Mg2Cd2SnSiO8 [Imm2] / DFT-PBE (remark: doubtful: it includes the strain energy of another functional's geometry) / ΔE_f -1.92 eV atom⁻¹
perovskite GdScO3(0 0 1) slab, 8.2 Å thin film / DFT-PBEsol / average distance from each atom to its closest neighbor 2.091 Å / z_max − z_min of the slab's atomic positions 7.095 Å / minimum interatomic distance 2.011 Å